r²SCAN+rVV10 predicts that Pd3VTe4 (R3m) has a number of electrons in occupied 5p states per Te atom of 4.2 and an occupied Te 5p band center relative to the Fermi level of -3.43 eV.